According to r²SCAN, Cu$_2$AuAl$_2$ intermetallic (C2/m, #12) has an ε$_2$ at 3 eV excluding the intraband (Drude) term of 12 and an ε$_2$ at 5 eV excluding the intraband (Drude) term of 6.3.
At the r²SCAN+rVV10 level, Sc$_6$SnTe$_5$ (scandium tin telluride) (C2/m, #12) shows a product of resistivity and electron mean free path along the least favourable axis of 20.4 ×10⁻¹⁶ Ω m².
According to HSE06, C$_6$H$_{12}$Br$_2$N$_4$NiO$_2$ (P2$_1$/c, #14) has a theoretical lowest direct bandgap of 4.53 eV.
According to HSE06, RbTlWCl$_6$ (rubidium thallium tungsten chloride) (P$\bar{3}$1c, #163) has a theoretical lowest direct bandgap of 1.54 eV.
According to r²SCAN+U, Cs$_2$Co$_3$FeF$_{12}$ (cesium cobalt iron fluoride) (R$\bar{3}$m, #166) has a Fe–F nearest-neighbor distance of 1.93 Å, a Co–F nearest-neighbor distance of 1.97 Å and a Cs–F nearest-neighbor distance of 3.14 Å.
At the r²SCAN level, ScB$_2$C$_2$ (Pbam, #55) (remark: metallic, and in good metals electrons carry most of the heat) shows a ratio of bulk to shear moduli (K/G) of 1.25, a longitudinal wave velocity of 11.3 km s⁻¹, a S-wave velocity V$_S$ of 7.01 km s⁻¹, a mean sound speed of 7.72 km s⁻¹, a Debye temp. of 1096 K and a minimum phonon thermal conductivity of 3.2 W m-1 K-1.
According to r²SCAN, La$_7$Sn$_3$C$_2$ (lanthanum tin carbide) (Cmmm, #65) has a bare plasma frequency ω$_{pl}$ of 1.91 eV, an rms band velocity at the Fermi level of 2.61 ×10⁵ m/s, a product of electrical resistivity ρ and carrier mean free path λ of 39.0 ×10⁻¹⁶ Ω m², a minimum plasma frequency of 1.85 eV, a maximum plasma energy ħω_p of 1.99 eV and a product of bulk resistivity and mean free path (ρ$_{0λ}$) along the optimal axis of 35.4 ×10⁻¹⁶ Ω m².
According to r²SCAN, Mg$_5$Rh$_6$Ga intermetallic (Immm, #71) has a CIELAB lightness L* of 77, an a* coordinate in CIELAB color space of 3, a colour coordinate b* of 2 and a CIELAB chroma of 4.
At the r²SCAN level, BaCuIrO5 (P-1) shows a magnitude of the Cu spin magnetic moment with spin-orbit coupling of 0.36 μ_B and a net spin moment μ$_S$ from a spin-orbit calculation of 0.42 μB per formula unit.
According to r²SCAN, TaNb6Ir (Pm-3) has a real part of the dielectric function at 633 nm of -3.0 and an imaginary relative permittivity (2nk) at 633 nm of 37.
At the r²SCAN level, Cr2Pd6Cu (Fmmm) shows a bare plasma frequency ω$_{pl}$ of 3.03 eV, an rms band velocity at the Fermi level of 2.52 ×10⁵ m/s, a product of electrical resistivity ρ and carrier mean free path λ of 16.0 ×10⁻¹⁶ Ω m², a minimum plasma frequency of 2.85 eV, a maximum plasma energy ħω_p of 3.35 eV and a product of bulk resistivity and mean free path (ρ$_{0λ}$) along the optimal axis of 13.6 ×10⁻¹⁶ Ω m².
At the r²SCAN+rVV10 level, SrAg$_2$SeS (I4cm, #108) shows an enthalpy of formation of -0.94 eV per atom.